Computed values

formula	case	method	remark	q_IAO(Zr) in the ground state [e]
orthorhombic Hf0.5Zr0.5O2(100) on amorphous SiO2	Zr atom (bonded to 6 O at 2.08 to 2.56 Å; 1.7 Å from the defect's centre; 6.3 Å into the orthorhombic Hf0.5Zr0.5O2 from the interface) at an O vacancy (charge -2; 5.7 Å into the orthorhombic Hf0.5Zr0.5O2 from the interface) in a stack	HSE	one small model of the interface; the alloy is an ordered stand-in	1.09
amorphous ZrO2 on amorphous Al2O3	Zr atom (bonded to 1 H at 1.89 Å and 6 O at 2.08 to 2.33 Å; bonded to the added H; 1.6 Å into the amorphous ZrO2 from the interface) at interstitial H (charge -1; 0.3 Å into the amorphous ZrO2 from the interface) in a stack	HSE	one small model of the interface	1.52